DFT results

With DFT (r2SCAN), we obtain for LaCu2Zn9 in I41/amd a number of 3d electrons per zinc atom in filled states of 10 and a zinc 3d band centre (filled states only, Fermi level at zero) of -7.52 eV.
With DFT (r2SCAN), we obtain for KAsClF3 in P-1 a number of 3p electrons per chlorine atom in filled states of 5.6, an occupied Cl 3p band center relative to the valence band maximum of -0.77 eV, a number of 2p electrons per fluorine atom in filled states of 5.6 and an occupied F 2p band center relative to the valence band maximum of -4.32 eV.